Computed values

hydroxylated tetragonal SrTiO3(001), SrO-ended, with 3.3 OH that bridge two Sr and 3.3 lattice OH per nm², surface Sr atom (bonded to 8 O; 1.6 Å below the surface's top heavy atom; one of 8 alike); r²SCAN+rVV10 (remark: the real surface's full reconstruction is left out; the surface is metastable, as it has a lower form); shortest Sr-O bond distance 2.54 Å; longest Sr–O bond 2.93 Å